compound, space group, functional, real part of the dielectric function at 633 nm, imaginary dielectric function ε_2(633 nm)
La₃Ni intermetallic, "Pnma, #62", r²SCAN, -8.5, 23